[SevenNet-l3i5+D3(BJ) (machine-learned potential)] indium gallium selenide InGaSe2 (space group P63mc): formation energy per atom = -0.49 eV/atom
[SevenNet-0 (machine-learned potential)] BAl3As3Sb (space group Ima2): formation energy per atom = -0.16 eV/atom